Computed values

We ran DFT (r2SCAN) on TaSi2 [P6222, no. 180] and found that its ⟨q_Bader⟩ (Ta) is 0.94 e and its ⟨q_Bader⟩ (Si) is -0.47 e.
When tetragonal P42/nmc Hf0.5Zr0.5O2 co-doped with Ta on 6.25% of cation sites and N on 3.12% of anion sites (zero stress, one Hf15Zr15Ta2O62N2 special quasirandom structure (SQS)) is calculated with r2SCAN+rVV10, the mean Bader net atomic charge on tantalum is 2.90 e, the mean Bader net atomic charge on hafnium is 2.73 e, the mean Bader net atomic charge on zirconium is 2.69 e, the mean Bader net atomic charge on oxygen is -1.35 e and the mean Bader net atomic charge on nitrogen is -1.64 e.
We ran DFT (r2SCAN) on Ta5N6 [P63/mcm, no. 193] and found that its ⟨q_Bader⟩ (Ta) is 2.05 e and its ⟨q_Bader⟩ (N) is -1.71 e.
When m-ZrO2 (space group P21/c) with substitutional Ta at 6.25% of cation sites and N at 3.12% of anion sites (zero stress, one Zr30Ta2O62N2 special quasirandom structure (SQS)) is calculated with r2SCAN+rVV10, the mean Bader net atomic charge on tantalum is 2.94 e, the mean Bader net atomic charge on zirconium is 2.68 e, the mean Bader net atomic charge on oxygen is -1.34 e and the mean Bader net atomic charge on nitrogen is -1.65 e.
When polar o-ZrO2 co-doped on the cation sublattice with Mg (3.12%) and Ta (6.25%) (zero stress, one Zr29Ta2MgO64 special quasirandom structure (SQS)) is calculated with r2SCAN+rVV10, the mean Bader net atomic charge on tantalum is 3.04 e, the mean Bader net atomic charge on zirconium is 2.69 e, the mean Bader net atomic charge on magnesium is 1.78 e and the mean Bader net atomic charge on oxygen is -1.34 e.
When a random bcc W0.5Ta0.5 alloy is calculated with DFT (r2SCAN), the average Bader atomic charge of Ta is 0.44 e and the average Bader atomic charge of W is -0.44 e.
When polar orthorhombic (Pca21) HfO2 with Ta on 12.5% of the cation sites and N on 6.25% of the anion sites (stress-free, one quasi-random Hf28Ta4O60N4 cell) is calculated with r2SCAN+rVV10, the mean Bader net atomic charge on tantalum is 2.93 e, the mean Bader net atomic charge on hafnium is 2.72 e, the mean Bader net atomic charge on oxygen is -1.36 e and the mean Bader net atomic charge on nitrogen is -1.64 e.
We ran r2SCAN+rVV10 on the antipolar Pbca phase of HfO2 with 6.25% cation-site Ta and 3.12% anion-site N substitution (zero stress, one Hf30Ta2O62N2 special quasirandom structure (SQS)) and found that its mean Bader net atomic charge on tantalum is 2.96 e, its mean Bader net atomic charge on hafnium is 2.73 e, its mean Bader net atomic charge on nitrogen is -1.66 e and its mean Bader net atomic charge on oxygen is -1.36 e.